Calculated properties

Ni12LaB6 (No. 36) by PBE+D3 → longitudinal elastic wave velocity 6.58 km s⁻¹, transverse sound velocity 3.59 km s⁻¹, Debye characteristic temperature 550 K